[HSE06] F6 Mn2 Sr1 in C2/m, (010) surface plane, 8.1 Å thick layer (remark: not the ground state): IP = 6.25 eV
[HISS] ordered Sn0.4Ge0.6Te in Cm, (010) surface plane, 6.4 Å thick layer (remark: doubtful: it includes the strain energy of another functional's geometry): surface energy σ = 0.33 J/m²
[PBEsol] Si6 V2 W1 in C222: enthalpy of formation = -0.54 eV/atom
[r²SCAN] Al3 Pd1 in P2_1/m: density of electronic states g(E) within roughly 0.4 eV on either side of the Fermi level = 0.254 states/eV per atom
[optB86b-vdW] As2 Sb1 Sn1 in R3m, Pb(Sb) center, 1-in-7 replacement: density of electronic states g(E) within roughly 0.4 eV on either side of the Fermi level = 0.407 states/eV per atom
[LDA] LaAgMo2O8 in I-4, Zn substituting for Ag, 1 in 4 (remark: doubtful: it includes the strain energy of another functional's geometry): energy of substitution = -0.59 eV
[MACE-MPA-0 (machine-learned potential)] PdFe4Ni2 in P-1: enthalpy of formation = 0.03 eV/atom
[HSE06] ordered Mg0.4Cd0.1Hg0.5S0.2Se0.8 in Pm: E_onset (α = 10 μm⁻¹) = 2.331 eV, reflectance at 589 nm = 22.41 %, RI at 589 nm = 2.728, imaginary refractive index (589 nm) = 0.405, RI at 193 nm = 2.488, imaginary refractive index (193 nm) = 1.454
[PBEsol] La2Pt4AuSn3 in P-4m2, neutral Sn vacancy (8-fold site), 30-atom cell, from the pure elements: formation energy E_f = 2.05 eV
[HSE06] Al1 Pt8, (100)-oriented film, approximately 8 Å thick, {110} in cubic notation, with copper replacing the outermost platinum: calculated VBM–CBM gap = 0.00 eV
[r²SCAN] As2 Hf1 Mn4 in P4_2/mnm, (100) surface plane, 10.4 Å thick layer: net magnetization = 1.45 Bohr magnetons per atom
[r²SCAN] ordered W0.2Mo0.8Ge2 in Fmmm, (010) surface plane, 8.2 Å thick layer: surface energy σ = 1.53 J/m²